Computed values

crystal; space group; method; remark; result; expt.
rhombohedral TmCu3S3; R-3, rhombohedral; r2SCAN meta-GGA; 4f levels left out; "convex hull distance ΔE_hull 0.0 meV atom⁻¹; calculated density 6.33 g cm⁻³"; TmCu3S3 (trigonal, P-3): density = 6.34 g/cm³ (direct density measurement)
rhombohedral RbK2VBr6; R3, rhombohedral; r2SCAN+U+rVV10; -; "convex hull distance ΔE_hull 60 meV atom⁻¹; calculated density 3.31 g cm⁻³"; -
K4SnO4; P-1; r2SCAN meta-GGA; -; "Bader partial charge averaged over K sites 0.83 e; Bader partial charge averaged over Sn sites 2.23 e; Bader partial charge averaged over O sites -1.38 e"; -
hexagonal NbRhGa; P-6m2, hexagonal; r2SCAN meta-GGA; -; "orbital-resolved DOS at EF for Nb 4d (eV⁻¹ per Nb atom) 0.66; orbital-resolved DOS at EF for Rh 4d (eV⁻¹ per Rh atom) 0.31; orbital-resolved DOS at EF for Ga 4s (eV⁻¹ per Ga atom) 0.017; orbital-resolved DOS at EF for Ga 4p (eV⁻¹ per Ga atom) 0.19"; -
Cs4Hf3Se14; C2/c; r2SCAN+rVV10; -; formation energy from the elements -1.20 eV per atom; -
orthorhombic Gd2Nb3Ge4; Pnma, orthorhombic; r2SCAN meta-GGA; -; "⟨V_Bader⟩(Gd) 17.3 Å³; ⟨V_Bader⟩(Nb) 16.7 Å³; ⟨V_Bader⟩(Ge) 21.8 Å³"; -
Ca2LuSbO6; C2/m; r2SCAN meta-GGA; -; "convex hull distance ΔE_hull 28 meV atom⁻¹; cohesive energy of the solid 5.73 eV per atom; calculated density 6.06 g cm⁻³; E_form (SOC) -2.920 eV per atom"; -
Sc4GeS2; Cmcm; r2SCAN meta-GGA; -; "Bader partial charge averaged over Sc sites 1.42 e; Bader partial charge averaged over Ge sites -2.20 e; Bader partial charge averaged over S sites -1.74 e"; -